hexagonal Nb in P63/mmc, substitutional Mo (Mo_Nb) (16-fold site), 1 in 36
functional: HISS
DOS within ~0.4 eV of EF: 0.465 states/eV per atom

triclinic SnGe3STe2Se in P1
functional: DFT-PBEsol
mean atomic volume: 24.7 Å^3/atom

Rb2MgMnF6 in P4/mmm
functional: DFT-r2SCAN
remark: not the ground state
single-crystal elastic constant C44: 40.25 GPa
maximum local spin moment: 4.618 μ_B
Poisson's ratio (Voigt–Reuss–Hill average): 0.267
longitudinal wave velocity of the polycrystalline aggregate: 5.531 km s⁻¹
aggregate shear-wave velocity VS: 3.121 km s⁻¹
elastic-constant Debye temperature TD: 426.8 K

rhombohedral LaRh2NiGa4 in R-3m, neutral Ga-site vacancy (V_Ga) (13-fold site), 32-atom cell, from the pure elements
functional: DFT-PBEsol
remark: doubtful
defect formation energy: 1.85 eV